Compound	Case	Method	Remark	Result
S at the Σ11 (332)[1-10] STGB in fcc Cu	interstitial solute, N/A = 0.83 nm⁻²	r²SCAN + Landauer transport	this method missed its lab check on pure metals' clean boundaries; may not be converged	segregation-induced change in GB specific resistance 0.096 fΩ m²; area-specific resistance 0.279 fΩ m²; 1 − T̄ (T̄ = mean electron transmission probability) 23.8 %; Landauer conductance per unit area 0.8544 ×10¹⁵ S/m²
interstitial F at the asymmetric 70° grain boundary (10 -6 -4 1)/(8 -6 -2 -9) in hcp Ru	site ranked 42 of 79 from the most stable by a learned potential, 0.99 solute atoms per nm²	r²SCAN + Landauer transport	this method missed its lab check on pure metals' clean boundaries; it moved off that site as it relaxed	segregation-induced change in GB specific resistance 0.156 fΩ m²; area-specific resistance 0.915 fΩ m²; average electron reflection coefficient, incident from the (10 -6 -4 1) grain 56.5 %; average electron reflection coefficient, incident from the (8 -6 -2 -9) grain 61.7 %; Landauer conductance per unit area 0.6455 ×10¹⁵ S/m²
B-doped Σ3 (110) twist grain boundary of bcc Mo	interstitial solute, N/A = 4.75 nm⁻²	PBEsol + Landauer transport	the same calculation in r2SCAN missed its lab check on pure metals' clean boundaries; may not be converged	segregation-induced change in GB specific resistance 0.171 fΩ m²; area-specific resistance 0.911 fΩ m²; 1 − T̄ (T̄ = mean electron transmission probability) 52.2 %; Landauer conductance per unit area 0.5726 ×10¹⁵ S/m²